Simulation summary

When a neutral Y atom interacting with a neutral Xe atom in vacuum (zero of energy at infinitely separated atoms, lowest electronic state obtained) is calculated with scalar-relativistic PBE0 (remark: not checked against measurements), the interatomic potential energy U(r) at r = 1.4 Å is 67.84 eV, the interatomic potential energy U(r) at r = 1.5 Å is 48.73 eV, the interatomic potential energy U(r) at r = 1.6 Å is 34.82 eV, the interatomic potential energy U(r) at r = 1.8 Å is 17.83 eV, the interatomic potential energy U(r) at r = 2 Å is 9.192 eV and the interatomic potential energy U(r) at r = 2.2 Å is 4.668 eV.